First-principles data

According to r2SCAN meta-GGA, a (121)-oriented surface of Sn4Ag4Ce3 (Immm, No. 71) (remark: on (121), N next to Ce, H to Ce and Sn) has a DFT-r2SCAN reaction barrier for NH3 dissociation from the adsorbed molecular precursor of 1.22 eV, a ΔE‡_diss from NH3(g) (r²SCAN) of 0.17 eV, an E_ads(dissociated NH3, adjacent fragments, r2SCAN) of -0.21 eV and a r²SCAN transition state energy for dissociative chemisorption of NH3 of 0.168 eV.
According to r2SCAN meta-GGA, Co3Nb3C (Fd-3m, No. 227) has a D_calc of 8.44 g/cm³, an energy above the lowest-energy combination of other phases of 36 meV/atom, an atomisation energy per atom of 6.12 eV/atom and a Fermi-level density of states of 0.83 per eV per atom.
According to RPBE, a (100)-oriented surface of GaZn2CuS4 (I-4, No. 82) has a RPBE ΔE_ads(*H) of 0.01 eV.
At the r2SCAN meta-GGA level, interstitial P in VTi5C6 (C2/m, No. 12) (remark: with one C atom pushed out of its site) shows a single-atom phosphorus binding energy in the host of -3.78 eV and a change in cell volume induced by one extra phosphorus atom of 17.2 Å^3.
At the r2SCAN meta-GGA level, Nb2Ba4O9 (P321, No. 150) shows an elastic shear modulus of 34 GPa and a Young's modulus of 90 GPa.
At the r2SCAN meta-GGA level, SnZr2Y (P4/mmm, No. 123) shows a maximum local moment m_max of 0.42 μ_B, a magnetization of 0.00 T, a spin polarization ratio at the Fermi energy (absolute value) of 0.00 % and an E(lowest non-FM order) − E(FM) of -9 meV per magnetic atom.
According to r2SCAN meta-GGA, MgBF5 (C2/c, No. 15) has a formation energy per atom of -3.40 eV/atom.
At the r2SCAN, against HSE06's band edges level, an O vacancy defect in Mo2MgO7 (P21/c, No. 14) shows an oxygen vacancy donor level below the conduction band minimum of 0.98 eV and a depth of the deepest CTL from the closest band edge of 2.48 eV.
According to RPBE, a (0001)-oriented surface of BiTl4 (R-3m, No. 166) (remark: relaxed again to a volume 10% larger than its try's) has a RPBE ΔE_ads(*H) of 0.74 eV.
According to r2SCAN meta-GGA, the (11-20) surface of Zr3Pt4 (R-3) has a work function Φ of 4.09 eV.
According to RPBE, a (101)-oriented surface of W2B (I4/mcm, No. 140) has a γ_surf of 3.11 J/m².
According to r2SCAN meta-GGA, a (0001)-oriented surface of Zn2Au8Sb (R-3c, No. 167) has a γ_surf of 0.66 J/m².